compound, space group, method, density of states within about 0.2 eV of the Fermi level [states/eV per atom], mean Fermi velocity [10⁵ m/s]
Ta, #229, mBEEF, 1.304, 6.273